{"formula": "amorphous Si3N4 with 4.3 NH2 and 4.3 NH per nm²", "case": "reaction N-H* + SiMe3Cl → N-SiMe3* + HCl (SiMe3Cl = chlorotrimethylsilane), 1.16 nm² cell, gas at 10 Pa", "xc": "transition-state theory on rev-vdW-DF2//r2SCAN+rVV10", "remark": "this method missed its lab check on sticking probabilities; its edge-sharing tetrahedra may be unusually reactive; one patch of a glass that a learned potential made; the adsorbed by-product has given its proton to another atom; the slab has a lower form", "log10 of the site-normalized net reaction rate in s⁻¹ at 150 °C, with competing channels neglected": -7.5, "log10 of the site-normalized net reaction rate in s⁻¹ at 250 °C, with competing channels neglected": -6.4, "log10 of the site-normalized net reaction rate in s⁻¹ at 350 °C, with competing channels neglected": -5.6, "log10 of the site-normalized net reaction rate in s⁻¹ at 450 °C, with competing channels neglected": -5.0}
{"formula": "methylated amorphous SiO2 (a model of SiOCH), with 2.8 Si-CH3 and 1.4 OH per nm²", "case": "reaction O-H* + HfCl4 → O-HfCl3* + HCl at a full inhibitor layer of bis(dimethylamino)dimethylsilane (bound by SiMe2(NMe2)2 + H* → SiC4H12N* + C2H7N; 0.7 per nm²), 1.45 nm² cell, gas at 10 Pa", "xc": "transition-state theory on ωB97M-V//r2SCAN+rVV10", "remark": "not checked against measurements; one patch of a glass that a learned potential made; the slab may have a lower form; with estimated vibrations", "log10 of the site-normalized net reaction rate in s⁻¹ at 150 °C, with competing channels neglected": -1.9, "log10 of the site-normalized net reaction rate in s⁻¹ at 250 °C, with competing channels neglected": -1.6, "log10 of the site-normalized net reaction rate in s⁻¹ at 350 °C, with competing channels neglected": -1.3}
{"formula": "clean TiN(100)", "case": "reaction [C5H4N]* + MoCl5 → Cl* + [C5H4N]MoCl4* at a full inhibitor layer of pyridine (bound by pyridine → C5H4N* + ½ H2; 4.5 per nm²), less one molecule per cell,, 1.78 nm² supercell, gas pressure 10 Pa", "xc": "transition-state theory on r2SCAN+rVV10", "remark": "not checked against measurements; in the adsorbed product the ligand only bridges to the surface; other bonds change too; the product can fall back, so it assumes a further step that takes 1 s; with estimated vibrations", "log10 of the site-normalized net reaction rate in s⁻¹ at 250 °C, with competing channels neglected": -10.8, "log10 of the site-normalized net reaction rate in s⁻¹ at 400 °C, with competing channels neglected": -8.4, "log10 of the site-normalized net reaction rate in s⁻¹ at 550 °C, with competing channels neglected": -6.9}
{"formula": "hydroxylated w-ZnO(0001) with 5.6 bridging OH nm⁻²", "case": "reaction MoO2Cl2 → MoO2Cl* + Cl*, 1.08 nm² supercell, gas pressure 10 Pa", "xc": "transition-state theory on HSE06-D3(BJ)//r2SCAN+rVV10", "remark": "r2SCAN+rVV10 missed its lab check on sticking probabilities; a higher saddle may lie on the way; a lower path may exist; includes a rearrangement of the surface; other bonds change too; the polar slab has an unscreened field; the product can fall back, so it assumes a further step that takes 1 s", "log10 of the site-normalized net reaction rate in s⁻¹ at 150 °C, with competing channels neglected": 0.4, "log10 of the site-normalized net reaction rate in s⁻¹ at 250 °C, with competing channels neglected": 0.4, "log10 of the site-normalized net reaction rate in s⁻¹ at 350 °C, with competing channels neglected": 0.4, "log10 of the site-normalized net reaction rate in s⁻¹ at 450 °C, with competing channels neglected": 0.4}
{"formula": "a-Al2O3 with a surface OH coverage of 7.2 per nm²", "case": "reaction [C2H3O2]* + MoOF4 → F* + [C2H3O2]MoOF3* at a full inhibitor layer of acetic acid (bound by AcOH + OH* → C2H3O2* + H2O; 5.4 per nm²), less one molecule per cell,, 1.11 nm² supercell, gas pressure 10 Pa", "xc": "transition-state theory on r2SCAN+rVV10", "remark": "not checked against measurements; an unconfirmed saddle; in the adsorbed product the ligand only bridges to the surface; one patch of a glass that a learned potential made; the product can fall back, so it assumes a further step that takes 1 s; the reference layer relaxed to a lower form; the slab has a lower form; with estimated vibrations", "log10 of the site-normalized net reaction rate in s⁻¹ at 250 °C, with competing channels neglected": -6.4, "log10 of the site-normalized net reaction rate in s⁻¹ at 400 °C, with competing channels neglected": -8.1, "log10 of the site-normalized net reaction rate in s⁻¹ at 550 °C, with competing channels neglected": -9.2}
{"formula": "pristine Ru(0001)", "case": "reaction [C4H9S]* + Ru(dmpd)2 → dmpd* + [C4H9S]Ru(dmpd) (Ru(dmpd)2 = bis(2,4-dimethylpentadienyl)ruthenium) at a full inhibitor layer of butanethiol (bound by BuSH → C4H9S* + ½ H2; 5.7 per nm²), less one molecule per cell,, 1.57 nm² supercell, gas pressure 10 Pa", "xc": "transition-state theory on r2SCAN+rVV10", "remark": "not checked against measurements; from a constrained structure, not a true saddle; the final products' energy is unknown; with estimated vibrations", "log10 of the site-normalized net reaction rate in s⁻¹ at 150 °C, with competing channels neglected": -67.0, "log10 of the site-normalized net reaction rate in s⁻¹ at 250 °C, with competing channels neglected": -54.7, "log10 of the site-normalized net reaction rate in s⁻¹ at 350 °C, with competing channels neglected": -46.4}
{"formula": "amorphous HfO2 with 6.7 OH per nm², carrying the product of Ru(dmbd)(CO)3 → Ru(dmbd)(CO)2* + CO", "case": "reaction Ru(dmbd)(CO)2* + H2 → Ru(dmbd)(CO)(H2)* + CO, 1.19 nm² cell, gas at 10 Pa", "xc": "transition-state theory on optB88-vdW//r2SCAN+rVV10", "remark": "not checked against measurements; a higher saddle may lie on the way; one patch of a glass that a learned potential made; the ligand could probably leave far faster unaided; the precursor's own reaction is doubtful; the saddle covers only part of the step; with estimated vibrations", "log10 of the site-normalized net reaction rate in s⁻¹ at 150 °C, with competing channels neglected": -11.7, "log10 of the site-normalized net reaction rate in s⁻¹ at 250 °C, with competing channels neglected": -8.4, "log10 of the site-normalized net reaction rate in s⁻¹ at 350 °C, with competing channels neglected": -6.2, "log10 of the site-normalized net reaction rate in s⁻¹ at 450 °C, with competing channels neglected": -4.6}
{"formula": "bare W(110)", "case": "reaction MoCl5 → MoCl4* + Cl* at a full inhibitor layer of benzotriazole (bound by benzotriazole → C6H5N3*; 2.0 per nm²), less one molecule per cell,, 1.48 nm² cell, gas at 10 Pa", "xc": "transition-state theory on rev-vdW-DF2//r2SCAN+rVV10", "remark": "not checked against measurements; the product can fall back, so it assumes a further step that takes 1 s; with estimated vibrations", "log10 of the site-normalized net reaction rate in s⁻¹ at 250 °C, with competing channels neglected": -0.5, "log10 of the site-normalized net reaction rate in s⁻¹ at 400 °C, with competing channels neglected": -0.2, "log10 of the site-normalized net reaction rate in s⁻¹ at 550 °C, with competing channels neglected": 0.0}